r²SCAN+rVV10 gives tetragonal Ta₄N₅(001) on top of tetragonal NbAs(001) (remark: the work of separation and contact potential missed their lab checks) a separation work of 1.51 J/m² and a junction contact potential of -1.59 eV.
r²SCAN+rVV10 gives tetragonal CdSnAs₂(100) on top of tetragonal Ga₂Te₅(121) a separation work of 0.51 J/m².
r²SCAN+rVV10 gives tetragonal In(101) on top of hexagonal CuS(0001) a separation work of 0.98 J/m², a shortest interatomic distance across the interface of 2.75 Å and a junction contact potential of -1.64 eV.
r²SCAN+rVV10 predicts that Pm-3m Ca3SnO(100) on I-42d SiO2(001) has a separation work of 1.53 J/m² and an interface dipole Δ of -0.92 eV.
r²SCAN+rVV10 predicts that monoclinic SnNb₂O₆(100) on top of orthorhombic Si₂N₂O(100) has a separation work of 1.08 J/m² and an interface dipole Δ of 0.41 eV.
r²SCAN+rVV10 predicts that P63/mmc NiSb(0001) on Im-3m W(111) (remark: the work of separation and contact potential missed their lab checks) has a separation work of 3.95 J/m².
r²SCAN+rVV10 gives C2/m SrBi2O4(100) on I-42d SiO2(100) a separation work of 0.43 J/m² and an interface dipole Δ of -1.92 eV.
r²SCAN+rVV10 gives the SiO₂(111) (α-cristobalite structure)/Ir(111) interface (remark: this method failed a lab check: a work of adhesion's change between two substrates) an ideal work of separation (W_sep) of 0.28 J/m², a work of adhesion (lesser of the work of separation and twice the metal surface energy) of 0.28 J/m² and a Young–Dupré contact angle of 154 degrees.
r²SCAN+rVV10 predicts that cubic ZrIr₃(100) on top of cubic La₂Sn₂O₇(100) (remark: this method failed a lab check: work of separation) has a separation work of 2.32 J/m².
r²SCAN+rVV10 predicts that Al3Sc(111) on YAlO3(010) (orthorhombic perovskite structure) (remark: this method failed a lab check: a work of adhesion's change between two substrates) has an ideal work of separation (W_sep) of 0.89 J/m², a work of adhesion (lesser of the work of separation and twice the metal surface energy) of 0.89 J/m² and a Young–Dupré contact angle of 114 degrees.
r²SCAN+rVV10 gives I41md NbAs(001) on P-3m1 Ag2F(01-11) (remark: the work of separation and contact potential missed their lab checks) a separation work of 1.22 J/m² and a junction contact potential of -0.27 eV.
r²SCAN+rVV10 gives rhombohedral BiFeO₃(112̄0) on top of cubic Cu₃NbS₄(110) a separation work of 0.75 J/m² and an interface dipole Δ of -2.67 eV.
r²SCAN+rVV10 predicts that the Mo₂C(101) (ζ-Fe2N structure)/Cu(111) interface has an ideal work of separation (W_sep) of 3.12 J/m², a work of adhesion (lesser of the work of separation and twice the metal surface energy) of 3.12 J/m² and a Young–Dupré contact angle of 46 degrees. In the lab, Cu on Mo2C shows a work of adhesion of 2.5 J/m² (1373 K, liquid metal, nonreactive, contact angle).
r²SCAN+rVV10 predicts that rhombohedral LiTaO₃(112̄0) on top of trigonal CaCd₂Sb₂(101̄1) has a separation work of 0.77 J/m² and an interface dipole Δ of -0.38 eV.
r²SCAN+rVV10 predicts that orthorhombic Cu₃Sn(100) on top of cubic ScB₁₂(111) has a separation work of 2.59 J/m² and a junction contact potential of -0.96 eV.
r²SCAN+rVV10 predicts that Pn-3m SiC2N4(100) on I4/mmm SnF4(001) has a separation work of 0.34 J/m².
r²SCAN+rVV10 gives P3121 Te(10-10) on P42/mnm FeGa3(101) a separation work of 1.50 J/m² and an interface dipole Δ of 0.19 eV.
r²SCAN+rVV10 gives orthorhombic BaCu₂S₂(001) on top of rhombohedral Ba₂PCl(0001) a separation work of 0.44 J/m².
r²SCAN+rVV10 gives tetragonal Cu₂ZnGeTe₄(100) on top of tetragonal AgAlSe₂(101) a separation work of 0.39 J/m².
r²SCAN+rVV10 gives I-43d Bi4Ge3O12(100) on P4/nmm SnO(001) a separation work of 0.42 J/m².
r²SCAN+rVV10 predicts that hexagonal CuS(0001) on top of tetragonal CaWO₄(112) (remark: this method failed a lab check: work of separation) has a separation work of 0.40 J/m².
r²SCAN+rVV10 predicts that cubic InSb(100) on top of tetragonal InGaSb₂(001) [zincblende (100)], coincidence cell 4 has a separation work of 1.49 J/m².
r²SCAN+rVV10 gives the TiO₂(100) (rutile structure)/In(101) interface (remark: this method failed a lab check: a work of adhesion's change between two substrates) an ideal work of separation (W_sep) of 0.58 J/m², a work of adhesion (lesser of the work of separation and twice the metal surface energy) of 0.58 J/m² and a Young–Dupré contact angle of 83 degrees.
r²SCAN+rVV10 gives the ZrC(110) (rock salt structure)/Mo(110) interface an ideal work of separation (W_sep) of 4.24 J/m², a work of adhesion (lesser of the work of separation and twice the metal surface energy) of 4.24 J/m² and a Young–Dupré contact angle of 75 degrees.